Q: What does PBE+D3(BJ) give for ordered Si$_{0.5}$Ge$_{2.5}$N$_4$ (space group No. 166) (remark: doubtful: it includes the strain energy of another functional's geometry)?
A: The mixing enthalpy with respect to Fd$\bar{3}$m Si$_3$N$_4$ and Fd$\bar{3}$m Ge$_3$N$_4$ is 3.497 meV atom⁻¹.

Q: What does TPSS give for SiGe$_2$N$_4$ (space group No. 74) (remark: doubtful: it includes the strain energy of another functional's geometry)?
A: The mixing enthalpy with respect to Fd$\bar{3}$m Si$_3$N$_4$ and Fd$\bar{3}$m Ge$_3$N$_4$ is 2.971 meV atom⁻¹.